Calculated properties

| Formula | Symmetry | Case | Method | Remark | Result |
|---|---|---|---|---|---|
| amorphous In-Ga-Zn-O (In:Ga:Zn = 2:3:1) | - | O atom (bonded to 2 In and 1 Ga at 1.86 to 2.14 Å), defect-free quenched configuration #6 | HSE06 on r2SCAN geometries | such values missed their lab check; a learned potential made the glass | NQCC C_Q for ¹⁷O 5.35 MHz |
| C | Fd-3m | Ag on C's site, charge +2, spin 1/2, about C3v symmetry | HSE06 hybrid DFT | - | combined contribution of all silver atoms to the net spin magnetisation 0.13 electrons; combined contribution of all carbon atoms to the net spin magnetisation 0.87 electrons |
| tantalum hemicarbide | P-3m1, #164 | K on the Ta site (KTa), Δμ_i ≤ 0 and vacancy E_f ≥ 0 as the only bounds on the rich limits, no limits from other compounds | r2SCAN meta-GGA | not checked against measurements | defect formation energy of dissolved K, Ta-rich chemical potentials, bulk K reference 7.76 eV; defect formation energy of dissolved K, C-rich chemical potentials, bulk K reference 6.67 eV |
| O vacancy with added H and F near the interface of orthorhombic Hf0.5Zr0.5O2(100) on amorphous SiO2 | - | depth into orthorhombic Hf0.5Zr0.5O2 from interface 1: 0.7 Å | r2SCAN meta-GGA | one site in one model; not checked against measurements | ΔE_b (positive if bound) vs. free H and F atoms, charge +1 in both initial and final states 7.49 eV; binding energy (positive if bound) relative to a free H atom and a free F atom (Fermi level at the CBM of orthorhombic Hf0.5Zr0.5O2) 9.40 eV |
| α-cristobalite SiO2(101) surface with 4.9 single silanol groups per nm² | - | band of the umbrella of CH3 bonded to O (one mode per cell) at the reacting site after the step O-H* + Hf(MeCp)2Me(OMe) → O-Hf(MeCp)Me(OMe)* + MeCpH, slab model with a cell area of 1.6 nm² | r2SCAN+rVV10 | such values missed their lab check in r2SCAN+rVV10; the product may have lower forms | harm. freq. 1466 1/cm; harmonic wavenumber ν̃ of the deuterated analogue (D instead of H) 1092 1/cm |
| unmodified NiAl (110) surface | - | ordered monolayer of the sulfonic acid C18H38O3S (R-SO3H → RSO3* + ½ H2, R = octadecyl), 3.46 molecules/nm², 2 per cell | rev-vdW-DF2 | this kind of calculation missed its lab check; such changes were mostly too negative | overlayer-induced change in work function ΔW -0.66 eV |
| WOF4* → WF4* + O* on tetragonal WSi2(112), Si-terminated, 4.8 CH3 nm⁻² precoverage | - | periodic surface cell of 1.24 square nanometres | harmonic transition-state theory on r2SCAN+rVV10//rev-vdW-DF2 | the same calculation in rev-vdW-DF2 missed its lab check on clean surfaces' barriers; the surface itself rearranges; the layer rearranges into a higher form than its reference, and a lower one may exist; a lower path may have been missed; DFT didn't follow the whole path; may be too fast, as any rise to the separated fragments isn't counted | log10(k_f/s⁻¹) at 200 °C -0.5; log10(k_f/s⁻¹) at 300 °C 1.5; log10(k_f/s⁻¹) at 400 °C 3.0; log10 γ (reaction probability per gas-phase collision with the surface, no blocking by the layer, 300 °C) -11.2 |
| amorphous In-Ga-O with In:Ga = 1:2 | - | O atom (bonded to 1 In and 2 Ga at 1.83 to 2.09 Å) (the 2nd highest in coupling of 3 such), defect-free quenched configuration #6 | r2SCAN meta-GGA | such values missed their lab check; a learned potential made the glass | NQCC C_Q for ¹⁷O 5.50 MHz; electric field gradient asymmetry parameter 0.35 |
| RhH(CO)4 on NH-precovered Rh(111) (6.0 NH/nm²) | - | periodic surface cell of 1.01 square nanometres | optB88-vdW//rev-vdW-DF2 | the same calculation in rev-vdW-DF2 missed its lab check on clean surfaces; a bond is so stretched that an adsorbate may be little more than its pieces; the layer rearranges into a higher form than its reference, and a lower one may exist; an adsorbed state may be short-lived; it may split as it lands | ΔE_ads (negative for stable adsorption) -2.84 eV; change in adsorbate binding energy from the clean surface (positive = weakened, negative = strengthened) 0.79 eV |
| thermal ALD of MoSi2 on Si-terminated hexagonal MoSi2(10-11) from Mo(PF3)6, then Si2H6 | - | doses: 10 Pa for 2 s then 100 Pa for 10 s, with 5 s purges | a mean-field microkinetic model on rev-vdW-DF2 (worse than guessing on published processes) | this model missed its lab check; no growth of MoSi2; that may be false, as this functional puts deposition too far uphill | net growth per cycle (GPC) of Mo at 400 °C 0.00 atoms/nm²; net growth per cycle (GPC) of Si at 400 °C 0.00 atoms/nm² |
| a-Al2O3 on a-InGaZn4O7 | - | Zn atom (bonded to 4 O at 1.89 to 2.21 Å; 2.1 Å from the defect's centre; 0.3 Å into the amorphous InGaZn4O7 from the interface) at an O vacancy (charge +2; 0.1 Å into the amorphous Al2O3 from the interface) in a stack | HSE06 ΔSCF | atoms' shifts narrowly missed their lab check; one small model of the interface; includes a wider rearrangement of the stack | E_B − ⟨E_B⟩ for Zn 2p (average taken inside the amorphous InGaZn4O7 without the defect) 1.60 eV |
| the reaction Ni(iPr-amd)2* → Ni(CH3CH(CH3)NC(CH2)NCH(CH3)CH3)(iPr-amd)* + H* on Ni/Si-terminated NiSi(111) precovered with 0.6 iPr-amd per nm² | - | 1.54 nm² cell, iPr-amd: N,N'-diisopropylacetamidinate | rev-vdW-DF2 | - | C-H bond length in the transition state (breaking bond) 1.66 Å; magnitude of the imaginary frequency at the transition state in the rigid-slab approximation 420 1/cm; q_Bader(ads) at the TS -1.52 e; change in forward activation energy on including zero-point energy -0.17 eV |
| amorphous Ga-Zn-O with Ga:Zn = 5:1 | - | O atom (bonded to 3 Ga; 3.53 Å from the defect) at an O vacancy (charge +2; the missing O was bonded to 3 Ga; nearest metals Ga at 1.9 Å, Ga at 2.2 Å, Ga at 2.3 Å, Ga at 3.0 Å and Ga at 3.5 Å) | LAK on r2SCAN geometries | such values missed their lab check; a learned potential made the glass | NQCC C_Q for ¹⁷O 3.76 MHz |
| amorphous InGaZnO4 of low density (4.75 g/cm³) | - | O atom (bonded to 1 In and 2 Ga; 2.80 Å from the defect) at an O vacancy holding two H (charge 0; as two H on metals; the missing O was bonded to 1 In and 3 Zn; nearest metals Zn at 1.8 Å, In at 1.9 Å, Zn at 2.0 Å, Zn at 3.2 Å and Zn at 3.2 Å) | r2SCAN meta-GGA | such values missed their lab check; a learned potential made the glass; includes a lasting rearrangement of the glass | NQCC C_Q for ¹⁷O 4.92 MHz; electric field gradient asymmetry parameter 0.60 |
| a-Na2Si2O5 | - | reaction Si-O + HF → Si-F + H-O of one molecule with one Si-O bond, at one 1.57 Å bond picked for a low transition state, with the attacked Si bonded to 4 O, and the leaving O to 1 Si and 3 Na at angles of 94°, 99° and 127° to the bond, at the transition state | r2SCAN+rVV10 | a learned potential made the glass; other bonds change too; the attacked bond doesn't fully break; a higher saddle may lie on the way | r(Si_attacked–O_leaving) 1.65 Å; internuclear distance r between the attacked silicon and the fluorine of the attacking molecule 2.46 Å; distance between the F of the molecule and the transferred H 1.66 Å; O···H distance (leaving atom to transferred atom) 1.00 Å |
| β-Si3N4(0001) with 6.0 OH and 6.0 NH per nm², after adsorbing 4.0 HF per nm² | - | in-plane supercell area: 1.50 nm2 | r2SCAN+rVV10 | a rebuilt layer, which a real surface needn't reach; the starting surface has a lower form | mean Bader charge before the modification, lifted surface N bonded to 1 H of the added atoms -2.01 e; ⟨q_Bader⟩ after modification, lifted surface N bonded to 1 added H -1.12 e |
| pristine (100) facet of TiN | - | one impact of a neutral 25 eV Xe atom, normal incidence, impact line 1.08 Å from a top N atom and 1.12 Å from a Ti atom 0.2 Å below the top, slab at 0 K, at peak force on the projectile | r2SCAN+rVV10 on r2SCAN geometries | not checked against measurements; one trajectory, not a mean | potential energy V (zero for the slab at rest with the projectile far away) 10.70 eV |
| reaction 1/2 [Cu(Me-amd)]2(g) + 7/6 [AlCl3]2(g) + 7/2 H2(g) → CuAl2(s) + 1/3 AlH2(Me-amd)(g) + 2/3 CH3CHNCH3(g) + 2/3 HCN(g) + 7 HCl(g) | - | Me-amd: N,N'-dimethylacetamidinate | ωB97M-V with measured sublimation enthalpies and rev-vdW-DF2's formation energy of the solid | this method missed its lab check | ΔH(298 K) of reaction 8.74 eV |
| gaseous RuH(PF3)2 | - | name: hydridobis(trifluorophosphine)ruthenium | G0W0@ωB97X-D3(BJ)//ωB97X-D3(BJ) | not checked against measurements | E_B of occupied level 13 (numbered from the HOMO, degenerate levels grouped) 17.1 eV; E_B of occupied level 14 (numbered from the HOMO, degenerate levels grouped) 18.3 eV; E_B of occupied level 15 (numbered from the HOMO, degenerate levels grouped) 18.6 eV; E_B of occupied level 16 (numbered from the HOMO, degenerate levels grouped) 19.1 eV; E_B of occupied level 17 (numbered from the HOMO, degenerate levels grouped) 22.3 eV; E_B of occupied level 18 (numbered from the HOMO, degenerate levels grouped) 37.9 eV |
| excess Be atom in non-crystalline Ta40W35Si25 | - | initial guess: largest voids, structure relaxed, mean across sites | PBEsol on r2SCAN geometries | not checked against measurements; a learned potential made the glass; the glass settled further at some sites | insertion energy relative to bulk Be -0.14 eV |
| uncovered (111) face of platinum | - | surface Pt atom (bonded to 9 Pt, and to C and W of the adsorbate; 0.2 Å above the adsorbate-free surface's top heavy atom) beside the adsorbed product of the step W(CO)5* → W(CO)4* + CO* (earlier: W(CO)6 dissociates at its bond to CO), adsorbate coverage of 0.94 per nm² | PBEsol ΔSCF on r2SCAN+rVV10 geometries | its lab check passed, but had no case like this; the program warned about the relaxation's electronic state; the product may have lower forms | Pt 4f7/2 binding energy (referenced to the Fermi level, calibrated to one measured line) 71.08 eV; ΔBE(Pt 4f7/2) vs. the substrate peak 0.01 eV |
| indium nitride | - | vanadium on the In site, defects of charge +2 at 1×10²⁰ cm⁻³, no scattering by free electrons or holes, mean over crystal directions | r2SCAN + T-matrix and Boltzmann transport | this method missed its lab check on dopants that give free carriers; the defect's scattering is probably a little low; the change in the bonds probably reaches beyond the atoms calculated | lattice thermal conductivity suppression (1 − κ_L/κ_L,0) at 300 K 50 %; additional thermal resistivity at 300 K 8.6 m K/kW |
| cubic yttrium oxide | - | Ni interstitial defect (Ni_i), most stable configuration on the diffusion path | r2SCAN meta-GGA | not checked against measurements | lowest principal value of the force dipole tensor at defect charge q = 0 (positive when it dilates the crystal) 7.9 eV; middle principal value of the elastic dipole tensor P_ij at q = 0 (positive = expands the crystal) 10.5 eV; elastic dipole tensor, max. principal value (q = 0, > 0 for expansion) 12.1 eV |
| [Ir(C2H4NO2)(H2O)4]²⁺(aq) | - | octahedral, singlet, ligand bound by 1 amine N and 1 carboxyl O; ligand, in any protonation state: glycinate | ωB97M-V/SMD//B3LYP-D4 with no outer waters | - | HOMO level -9.904 eV; energy of the lowest unoccupied molecular orbital (which may be diffuse) 0.329 eV; implicit-solvent free energy of solvation -1042.2 kJ mol⁻¹; magnitude of the dipole moment with the center of mass as origin 18.18 D |